First-principles data

| Compound | Space group | Method | Remark | Energy of mixing from RbSnInCl6 and RbSnInBr6 in the P312 structure [meV/atom] |
|---|---|---|---|---|
| Br2 Cl4 In1 Rb1 Sn1 | C2 | HSE06 hybrid DFT | doubtful: the cell and its end members may not have kept one structure | -0.139 |